BaSrLiReO<sub>6</sub> (F-43m), Tc substituting for Re (Tc<sub>Re</sub>), 1 in 4 by PET-OMAD-S+D3(BJ) (machine-learned potential) → substitution energy 1.63 eV